Formula, Symmetry, Method, Surface energy per unit area [J/m²]
W3Ta2Si10(112) surface, No. 139, r2SCAN+rVV10, 2.8